Calculated properties

SnFBr (P2_1/m, monoclinic), 2D sheet, 1 layer thick; HSE06 (remark: doubtful: the cells may differ in a second way, such as a distortion that only some of them made, so their differences needn't come from the stated change); IP: 6.39 eV
BiSeBr (P6_3mc, hexagonal), 2D sheet, 2-layer-thick film; PBEsol+D3 (remark: doubtful); IP: 6.47 eV
Cd2HgO3(010) (Imm2, orthorhombic), 16.2 Å thick film; PBEsol; IP: 5.74 eV
K2PdS2 (Cmc21), (010) surface, 11.5 Å film; r2SCAN+SOC; IP: 3.15 eV
LiMnF4(110) (P2_1/c, monoclinic), 8.5 Å thick film; HISS; IP: 9.94 eV
HfTiSnS6 (R3, rhombohedral), 2D sheet, 1 layer thick; rVV10 (remark: doubtful); IP: 6.63 eV
LaSeO3F (P21/m), (010) surface, 7.4 Å film; PBEsol (remark: doubtful: the cells may differ in a second way, such as a distortion that only some of them made, so their differences needn't come from the stated change); IP: 6.62 eV
GdInO3 (Pnma), (100) surface, 8.8 Å film; PBEsol; IP: 5.73 eV
α-Rb2Te(010), 11.0 Å thick film; HSE06; IP: 3.63 eV [lab value: Rb2Te (phase not stated): ionisation energy 3.7 eV (photoemission threshold)]
CaCuBi(010) (Pnma, orthorhombic), 6.9 Å thick film; HSE06; IP: 3.97 eV
Hf2Sn2PtSe10, 2D sheet; r2SCAN+D3(BJ); IP: 6.03 eV
HfS2, Ti substituting for Hf in a sheet, doped with 6.25% titanium; HSE06; IP: 7.02 eV